Computed values

Within GW (G0W0 from r2SCAN), BiTeOF7 in Cc (start: r²SCAN) is found to have a computed bandgap of 7.36 eV.
Within HSE06 hybrid DFT, Na5Au3Hf4O12 in P-62m is found to have a computed bandgap of 3.19 eV.
Within r2SCAN meta-GGA, Sc4TeS5 in C2/m is found to have a computed bandgap of 0.68 eV.
Cs2Hg in P4_2/mnm was studied in r2SCAN meta-GGA, where its computed bandgap equals 0.00 eV.
BaY2O4 in Pnma was studied in DD-r2SCANH with spin-orbit coupling, where its computed bandgap equals 5.94 eV.
Within r2SCAN+rVV10, ZnO in F-43m is found to have a computed bandgap of 1.09 eV. In experiments on it, the band gap is 3.27 eV (zinc blende).
Within HSE06 hybrid DFT, AgAlHfSe4 in P4_122 is found to have a computed bandgap of 1.32 eV.
SrCuF4 in Pnma was studied in HSE06 hybrid DFT, where its computed bandgap equals 4.45 eV.
Within r2SCAN meta-GGA, Ba2Hg5In in Pmmn is found to have a computed bandgap of 0.00 eV.
BeNi7Se15S in Cm was studied in HSE06 hybrid DFT, where its computed bandgap equals 1.31 eV.
olivine-type Ca2SnS4 was studied in HSE06 hybrid DFT, where its computed bandgap equals 3.44 eV. In the lab, Ca2SnS4 (orthorhombic) shows a band gap of 2.32 eV.
NaNbTe2 in P6_3/mmc was studied in HSE06 hybrid DFT, where its computed bandgap equals 0.87 eV.
YScO3 in R-3 was studied in r2SCAN meta-GGA, where its computed bandgap equals 5.01 eV. Experiment gives YScO3 (amorphous) a band gap of 6.0 eV (film).
Within r2SCAN+rVV10, Sr2Ta2O7 in Cmcm is found to have a computed bandgap of 3.47 eV. In the lab, it shows a band gap of 4.6 eV (powder).
Ba12HgPt5O18 in C2/m (spin-restricted) was studied in HSE06 hybrid DFT, where its computed bandgap equals 1.21 eV.
Ac2FeGaO6 in R32 was studied in r2SCAN meta-GGA, where its computed bandgap equals 1.97 eV.